Calculations on Se-site Sn in free-standing 1T-PtSe$_{2}$ single layer with HSE06 (remark: such sites, shapes and spins missed their lab check) yield a nearest-neighbor distance of the Sn atom (to Pt) in the 0 charge state of 2.55 Å, a Q$_{B}$(Sn) at q = 0 of 1.02 e, a net spin magnetic moment (q = -1) of 1 Bohr magnetons, a nearest-neighbor distance of the Sn atom (to Pt) in the -1 charge state of 2.61 Å, a Q$_{B}$(Sn) at q = -1 of 0.90 e and a net spin magnetic moment (q = -2) of 0.0 Bohr magnetons.